Calculated properties

[r2SCAN+SOC] GaAl₆P₃As₄ in P1̄, No. 2, neutral Ga-on-As antisite (Ga_As) (next to 4 Al and 2 Ga), 28-atom cell, from the pure elements (remark: doubtful: it includes the strain energy of another functional's geometry): formation energy = 0.79 eV
[DFT (PBEsol)] Ga₃Al₅N₇P in P3m1, No. 156, neutral P-on-Ga antisite (P_Ga) (site 3 of 3), 48-atom cell, from the pure elements: formation energy = 2.96 eV
[hybrid DFT (HSE06)] MgNi3B in Pm-3m, neutral B vacancy, 35-atom cell, from the pure elements (remark: doubtful: it includes the strain energy of another functional's geometry): formation energy = 0.01 eV
[MACE-MPA-0 (machine-learned potential)] CdPbAs₂ in I4̄2d, No. 122, neutral As-site vacancy (V_As), 32-atom cell, from the pure elements: formation energy = 0.25 eV
[r2SCAN+rVV10] Cr₂RhN in P6̄m2, No. 187, neutral Cr-on-Rh antisite (Cr_Rh), 36-atom cell, from the pure elements: formation energy = 0.65 eV
[DFT (PBEsol)] Ru₅CuAl₆ in Immm, No. 71, neutral O in an interstitial position (Oᵢ), 24-atom cell, from the pure elements: formation energy = -0.63 eV
[TM] Hf3Zr4TiN8 in Cm, neutral Hf vacancy (site 3 of 3), 48-atom cell, from the pure elements (remark: doubtful: it includes the strain energy of another functional's geometry): formation energy = 2.85 eV
[hybrid DFT (HSE06)] Hf₆FeNi in C2/m, No. 12, neutral H in an interstitial position (Hᵢ), 32-atom cell, from the pure elements (remark: doubtful: it includes the strain energy of another functional's geometry): formation energy = -0.69 eV
[DFT (PBEsol)] MnSe₂O₅ in C2/c, No. 15, neutral native Se interstitial (Seᵢ), 32-atom cell, from the pure elements: formation energy = 2.58 eV
[DFT (r2SCAN)] Ca2TaPt3Si4 in P-4m2, neutral Si vacancy (site 2 of 3), 40-atom cell, from the pure elements: formation energy = 1.35 eV
[SG4] AuCu2Sn3 in R-3c, neutral Cu vacancy, 24-atom cell, from the pure elements (remark: doubtful: it includes the strain energy of another functional's geometry): formation energy = 0.50 eV
[DFT (r2SCAN)] RbGeSbBr6 in P312, neutral F interstitial, 27-atom cell, from the pure elements: formation energy = -0.15 eV
[r2SCAN-L] Sc2Ni12P7 in P-6, neutral P vacancy (3-fold site), 42-atom cell, from the pure elements (remark: doubtful: it includes the strain energy of another functional's geometry): formation energy = 1.47 eV
[DFT (PBEsol)] ordered GaAs₀.₆₂₅Sb₀.₃₇₅ in P4̄, No. 81, neutral Sb-on-As antisite (Sb_As) (site 1 of 4), 32-atom cell, from the pure elements: formation energy = 0.49 eV
[r2SCAN+rVV10] TiAl7 in Fm-3m, neutral Ti vacancy, 32-atom cell, Ti-rich (remark: doubtful: it includes the strain energy of another functional's geometry): formation energy = 1.43 eV
[PET-OMat-S (machine-learned potential)] TaWMo₅ in I4mm, No. 107, neutral Mo-site vacancy (V_Mo) (site 5 of 5), 35-atom cell, from the pure elements: formation energy = 3.31 eV